| compound | symmetry | case | theory | result |
|---|---|---|---|---|
| BiLa$_5$Te$_4$ | I4/mmm, #139 | - | r2SCAN+rVV10 | interband ε$_2$ averaged over 800–2500 nm 3.4 |
| InIrMg$_3$ | P2$_1$/m, #11 | 193Ir Mössbauer spectrum | r2SCAN | δ$_{IS}$ (Ir, rel. to Ir metal) 0.03 mm/s |
| delafossite platinum cobaltate | - | - | r2SCAN+U | electronic density of states at the Fermi level N(E$_F$) 0.095 per eV per atom |
| Zn$_6$AgFe | P4/mmm, #123 | - | r2SCAN | Fermi-level DOS projected onto Fe 3d orbitals (per eV per Fe atom) 0.93; Fermi-level DOS projected onto Ag 4d orbitals (per eV per Ag atom) 0.053; Fermi-level DOS projected onto Zn 3d orbitals (per eV per Zn atom) 0.008 |